Q: What does optB88-vdW give for Lu4Sc2IrO12 (P1)?
A: The net moment is 0.16 μB per atom.

Q: What does B3LYP give for LiCuRuBr6 (R3)?
A: The net moment is 0.22 μB per atom.

Q: What does PBEsol+SOC give for GdZnAsO (P4/nmm)?
A: The net moment is 1.74 μB per atom.

Task: estimate the r2SCAN meta-GGA result for a slab model of the (100) surface of TiFePt2 (~8 Å thick ({110} of the parent tetragonal lattice)) (remark: doubtful).
Answer: net moment 0.56 μB per atom